Calculated properties

* Ti4Nb2Bi in C2: r2SCAN meta-GGA resistivity–mean free path product along the worst axis 37.7 ×10⁻¹⁶ Ω m²
* Mg16Al12P in R3m: r2SCAN meta-GGA resistivity–mean free path product along the worst axis 27.4 ×10⁻¹⁶ Ω m²
* YMnGa in Pnma: r2SCAN meta-GGA resistivity–mean free path product along the worst axis 52.7 ×10⁻¹⁶ Ω m²
* ordered Sr0.5Ca0.5Ag2In in R-3m: r2SCAN meta-GGA resistivity–mean free path product along the worst axis 17.4 ×10⁻¹⁶ Ω m²
* Tb3Cu4Ge4 in Immm: r2SCAN meta-GGA resistivity–mean free path product along the worst axis 47.4 ×10⁻¹⁶ Ω m²
* Y2Zn16Si in R3m: r2SCAN meta-GGA resistivity–mean free path product along the worst axis 21.9 ×10⁻¹⁶ Ω m²
* Zr6NiGa2 in P-62m: r2SCAN meta-GGA resistivity–mean free path product along the worst axis 24.6 ×10⁻¹⁶ Ω m², transport spin polarization 9 %
* La8Ga2Bi in C2/m: r2SCAN meta-GGA resistivity–mean free path product along the worst axis 33.7 ×10⁻¹⁶ Ω m²
* CaLaRh in R-3m: r²SCAN+rVV10 resistivity–mean free path product along the worst axis 68.3 ×10⁻¹⁶ Ω m²
* Sc3Ga2Al in Cmmm: r2SCAN meta-GGA resistivity–mean free path product along the worst axis 21.7 ×10⁻¹⁶ Ω m²
* Sr2LaCoMnO7 in Cm: r²SCAN+U resistivity–mean free path product along the worst axis 715 ×10⁻¹⁶ Ω m², transport spin polarization 100 %
* ScZrTiIn in P4/nmm: r2SCAN meta-GGA resistivity–mean free path product along the worst axis 31.8 ×10⁻¹⁶ Ω m²